Relaxed structures from a DFT study of the gas-phase protolysis Nb(CH3O)5 + HCl → Nb(CH3O)4Cl + CH3OH

They can include metastable forms and fragments. Learned potentials proposed many of the starting structures.

The products' complex (5 C, 1 Cl, 16 H, 1 Nb and 5 O atoms, singlet), relaxed in ωB97X-D3(BJ):
28
pbc="F F F"
Nb 0.111 0.488 0.192
C -2.633 1.412 1.464
H -2.543 0.709 2.31
H -2.6 2.442 1.855
H -3.605 1.26 0.962
O -1.586 1.216 0.558
C 0.528 -0.041 -2.775
H 0.731 0.671 -3.592
H -0.168 -0.812 -3.148
H 1.47 -0.532 -2.477
O -0.038 0.645 -1.687
C 2.462 2.238 1.009
H 3.095 1.376 0.74
H 2.568 2.442 2.087
H 2.795 3.125 0.444
O 1.111 1.974 0.712
C 2.24 -1.831 0.478
H 1.87 -2.698 -0.097
H 3.33 -1.751 0.328
H 2.033 -1.999 1.548
O 1.611 -0.659 0.042
C -2.371 -1.439 -0.82
H -2.705 -2.442 -1.128
H -2.302 -0.783 -1.697
H -3.087 -1.004 -0.108
O -1.059 -1.514 -0.25
Cl -0.154 -0.609 2.403
H -1.104 -1.885 0.646

The reactants' complex (5 C, 1 Cl, 16 H, 1 Nb and 5 O atoms, singlet), relaxed in ωB97X-D3(BJ):
28
pbc="F F F"
Nb -0.091 0.492 0.076
C -3.061 1.316 -0.366
H -2.852 1.578 -1.418
H -3.678 0.4 -0.341
H -3.632 2.134 0.104
O -1.856 1.124 0.323
C 0.631 1.16 -2.822
H 1.616 0.732 -2.569
H 0.775 2.199 -3.165
H 0.19 0.579 -3.649
O -0.235 1.146 -1.71
C 2.067 1.593 1.915
H 2.756 0.938 1.356
H 1.997 1.234 2.953
H 2.452 2.625 1.912
O 0.781 1.576 1.321
C 1.964 -1.704 -0.866
H 1.267 -2.515 -0.592
H 2.088 -1.693 -1.963
H 2.941 -1.908 -0.398
O 1.468 -0.472 -0.414
C -1.954 -1.693 1.194
H -1.812 -2.487 1.946
H -2.538 -2.108 0.355
H -2.52 -0.866 1.651
O -0.685 -1.258 0.739
Cl 1.405 -2.255 2.663
H 0.517 -1.868 1.767
